DFT results

SiH3 adsorbed on Si-terminated tetragonal WSi2(112) precovered with 4.0 N(CH3)2 per nm² (1.24 nm² cell) was studied in rev-vdW-DF2, where its shortest silicon-silicon bond from adsorbate to surface equals 2.37 Å and its longest intra-adsorbate Si-H bond length equals 1.50 Å.
SiH3SiH2SiH2 on Si-terminated tetragonal MoSi2(112) with 14.5 preadsorbed F atoms per nm² (1.24 nm² cell) was studied in rev-vdW-DF2 (remark: the surface itself rearranges; the layer rearranges into a higher form than its reference, and a lower one may exist; the layer has a lower arrangement that the search missed; may include a further rebuilding of the surface), where its shortest silicon-silicon bond from adsorbate to surface equals 2.41 Å, its longest intra-adsorbate Si-H bond length equals 1.50 Å and its r_max(Si–Si), adsorbate-internal bonds equals 2.35 Å.